First-principles data

1. orthorhombic As1 Na1 O6 W1 in Pna21: HSE06 hybrid DFT theoretical band gap 4.76 eV
2. cubic B1 Hf6 Zn6 in Fd-3m, no spin: r2SCAN meta-GGA density 11.13 g/cm³, cohesive energy 4.37 eV/atom, states at Fermi level 0.69 per eV per atom
3. rhombohedral Ga3 Ni4 Si1 in R3: r2SCAN meta-GGA net magnetic moment 0.00 μB per atom
4. Ge2SiAs3 in C2/m, (20-1) surface: r²SCAN+rVV10 ionization potential 5.26 eV
5. orthorhombic In2 N4 Sn1 Zn1 in Pmn21: r2SCAN meta-GGA volume 14.5 Å³ per atom
6. cubic Pd1 Pt7 in Fm-3m, (211)-oriented surface: r2SCAN meta-GGA surface energy 1.90 J/m²
7. monoclinic Fe1 In3 Rh6 in P21/m, (20-1)-oriented surface: r2SCAN meta-GGA surface energy 1.70 J/m²
8. monoclinic Hf5 N5 Zr1 in C2/m: r2SCAN meta-GGA theoretical band gap 0.00 eV
9. rhombohedral Al2 S3 in R-3c: r2SCAN meta-GGA volume 17.2 Å³ per atom
10. MgHfO3 in R-3, (0001) surface: the study of adsorption in HSE06+D4 (starting from r²SCAN's structures) adsorption energy of F by HSE06+D4 2.056 eV
11. trigonal O6 S2 Ti1 in P-3, no spin: r2SCAN meta-GGA formation energy -1.84 eV per atom
12. MgPt2Ga2 in Pmmn, (011) surface: r2SCAN meta-GGA surface energy 1.02 J/m²